Task: estimate the transition-state theory on rev-vdW-DF2//r²SCAN+rVV10 result for the reaction CH3(g) + H* → CH4(g) (abstraction by a radical) at a surface C atom on 4H-SiC(000-1):H (surface cell area 0.98 nm²) (remark: r2SCAN+rVV10 missed its lab check on barriers).
Answer: log rate (base 10, s⁻¹ per free site) with the gas at 1 Torr as the initial state, at 1100 °C 4.1, log rate (base 10, s⁻¹ per free site) with the gas at 1 Torr as the initial state, at 1350 °C 4.2 and log rate (base 10, s⁻¹ per free site) with the gas at 1 Torr as the initial state, at 1600 °C 4.3

Task: estimate the PBE0-D3(BJ)//ωB97X-D3(BJ) result for the gas-phase dissociative ionization e⁻ + SnCl3(OPh) → SnCl2(OPh)⁺ (rearranged) + Cl + 2 e⁻ (remark: not checked against measurements).
Answer: thermodynamic threshold (T = 0 K) 10.80 eV